Simulation summary

formula; space group; functional; density [g/cm³]; energy above competing phases [meV/atom]; cohesive energy [eV/atom]
Ba₂PbGe₂O₇; P1̄, #2; r²SCAN+rVV10; 5.80; 75; 5.23